First-principles data

- monoclinic AsPTe3 [C2/m, no. 12]: r2SCAN+D3(BJ) (remark: doubtful: the cell and its end members may not have kept one structure) E_mix (ref. As2Te3 and P2Te3, both R-3m) 6.582 meV/atom